1. α-cristobalite SiO₂(101) slab bearing 4.9 single silanols (≡Si-OH) per square nanometer of surface, band of the symmetric C-H stretch of CH3 bonded to C (mixed with the symmetric C-H stretch of CH2 bonded to two C; one mode per cell) at the reacting site after the step O-H* + Si(nPr)Cl3 → O-Si(nPr)Cl2* + HCl, slab model with a cell area of 1.6 nm²: r²SCAN+rVV10 (remark: such values missed their lab check in r2SCAN+rVV10; the product may have lower forms) harmonic frequency 3010 cm^-1, anharmonic vibrational frequency in the Morse approximation 2882 cm^-1, harmonic wavenumber ν̃ of the deuterated analogue (D instead of H) 2163 cm^-1
2. surface-hydroxylated α-Al₂O₃(0001) with bridge-bonded OH at an areal density of 15.3 nm⁻², band of the bend of CH bonded to two C and Hf (mixed with the C-C stretch of CH bonded to two C; the 3rd highest in wavenumber of 8 such; one mode per cell) at the reacting site after the step O-H* + Hf(MeCp)2Me(OMe) → O-Hf(MeCp)2(OMe)* + CH4, slab model with a cell area of 1.4 nm²: r²SCAN+rVV10 (remark: such values missed their lab check in r2SCAN+rVV10; the product may have lower forms) harmonic frequency 1221 cm^-1
3. dimerized Si(100) slab (2×1 reconstruction, one terminal H per dimer atom), band of the Si-H stretch of SiH bonded to three Si (one mode per cell) at the reacting site before the step Si-H* + Si(nPr)(OMe)3 → Si-Si(nPr)(OMe)2* + MeOH, slab model with a cell area of 1.2 nm²: r²SCAN+rVV10 harmonic frequency 2156 cm^-1, anharmonic vibrational frequency in the Morse approximation 2075 cm^-1, harmonic wavenumber ν̃ of the deuterated analogue (D instead of H) 1551 cm^-1
4. AlN(10-10) with 1 ML NH₂ atop surface Al and 1 ML H atop surface N (one per site), band of the free N-H stretch of hydrogen-bonded NH2 bonded to Al (one mode per cell) at the reacting site after the step N-H* + HfCl4 → N-HfCl3* + HCl, slab model with a cell area of 0.9 nm²: DFT (PBEsol) (remark: the product may have lower forms) harmonic frequency 3479 cm^-1
5. monoclinic HfO₂, C-Sr pair (C(O)–Sr(Hf)), charge -1, at a 3-fold site of O, C1 symmetry, local vibrational mode: the only one, mainly a stretch of O-C: PBEsol at r²SCAN's lattice (remark: its lab check passed, but had no case like this) harmonic vibrational frequency 897 cm^-1
6. β-Si₃N₄, P-P pair (P(Si)–P(Si)), charge -2, C1 symmetry, local vibrational mode: the 3rd highest of 4 found about its light atoms, in a phonon gap: HSE06 at r²SCAN's lattice (remark: its lab check passed, but had no case like this; further local modes may be missing) harmonic vibrational frequency 805 cm^-1
7. 4H-SiC, C-Mg pair (C(Si)–Mg(Si)), 4H polytype, charge 0, C1 but nearly Cs symmetry, local vibrational mode: the highest of 4, mainly a stretch of C-C: r2SCAN meta-GGA (remark: the ground state's spin is unsure) harmonic vibrational frequency 1228 cm^-1, harmonic LVM frequency (defect carbon as ¹³C instead of ¹²C) 1203 cm^-1, harmonic frequency with one ¹²C atom 1.42 Å from the defect's C replaced by ¹³C 1208 cm^-1
8. MgO (Fm-3m), B-B pair (B(Mg)–B(Mg)), charge 0, C2 symmetry, local vibrational mode: the 4th highest of 6, shared by the defect's B and B: r2SCAN meta-GGA (remark: its lab check passed, but had no case like this; the structure may be metastable in r2SCAN) harmonic vibrational frequency 774 cm^-1, vibrational frequency in the harmonic approximation with boron-10 substituted for both of the defect's boron-11 atoms 798 cm^-1
9. H-terminated Ge(110) (apart from the reaction site), band of the Ge-H stretch of GeH bonded to three Ge (one mode per cell) at the reacting site before the step SiH3CH3(g) → SiH2CH3* + H* (at two bonded surface atoms (bare Ge and bare Ge)), slab model with a cell area of 1.4 nm²: rev-vdW-DF2 harmonic frequency 1924 cm^-1
10. wurtzite GaN (P6₃mc), interstitial N (Nᵢ), charge +1, Cs symmetry, local vibrational mode: the highest of 2, mainly a stretch of N-N: PBEsol at r²SCAN's lattice harmonic vibrational frequency 1494 cm^-1
11. anatase TiO2 (I41/amd), Al on Ti's site next to interstitial H, charge 0, C1 symmetry, local vibrational mode: the highest of 2, mainly a stretch of O-H: r2SCAN meta-GGA harmonic vibrational frequency 3578 cm^-1, wavenumber ν̃ in the harmonic approximation for ²H on the defect's H site 2601 cm^-1, harmonic vibrational frequency with ¹⁸O substituted for ¹⁶O at an O site 0.98 Å from the defect H atom 3567 cm^-1